Simulation summary

Within SOGGA, AgAu2PSe4 (space group I222) (external pressure of 1.5 GPa) (remark: without LO-TO splitting) is found to have a top zone-centre optical mode of 394 cm^-1.

Within optB88-vdW, RhRu (space group Pm-3m) is found to have a net magnetic moment μ of 0.42 Bohr magnetons per atom.

CaAt2 (space group P-3m1) was studied in r²SCAN+D3(BJ), where its volume per atom equals 43.4 Å3/atom.

MgAuZn2Se4 (space group I-42m) was studied in r2SCAN meta-GGA (remark: without LO-TO splitting), where its top zone-centre optical mode equals 290 cm^-1.

Within r2SCAN meta-GGA, MoSe2 (space group Pnnm) is found to have a calculated energy gap of 0.00 eV. In experiments on MoSe2 (2H, P63/mmc), the band gap is 1.1 eV (indirect, bulk).

Within r2SCAN meta-GGA, Ta2MoIr (space group Fm-3m) (lattice parameters set to Ta2NbIr values) is found to have a density of electronic states g(E) within roughly 0.2 eV on either side of the Fermi level of 0.694 states/eV per atom and a mean magnitude of the group velocity on the Fermi surface of 4.201 10⁵ m/s.

Within optB88-vdW, BiGaF6 (space group R-3) is found to have a volume per atom of 14.4 Å3/atom.

Within DFT-LDA, Ba2SiGeSe6 (space group C2) is found to have a hole effective mass (harmonic mean over directions) of 0.432 mₑ.

Within DFT (PBEsol), Al4NiZn3 (space group P4/mmm) is found to have a lowest Γ-point phonon frequency excluding acoustic modes (imaginary reported as negative) of 26.77 cm^-1.

Within r²SCAN+D3(BJ), HfZrSnSe6 (space group P312) ((0001) in-plane biaxial strain of -1.5%) is found to have a volume per atom of 25.5 Å3/atom.

Within PET-OMat-S (machine-learned potential), Hf2V3Ni (space group R-3m) (remark: without LO-TO splitting) is found to have a top zone-centre optical mode of 296 cm^-1.

Within r2SCAN meta-GGA, Si2GeO6 (space group Cm) is found to have a ρ_calc of 4.792 g/cm³, an average nearest-neighbor distance of 1.798 Å, a length of lattice vector a of 13.19 Å, a unit-cell parameter b of 2.734 Å, a lattice constant c of 4.324 Å and a conventional-cell β of 92.68 °.